{"compound": "BaAl2B2O7", "space_group": "R32", "system": "neutral O vacancy (2-fold site), 48-atom cell, from the pure elements", "method": "MACE-MPA-0 (machine-learned potential)", "E_form [eV]": 5.81}
{"compound": "MgSi2", "space_group": "R-3m", "method": "PBEsol", "volume per atom [A^3/atom]": 19.0}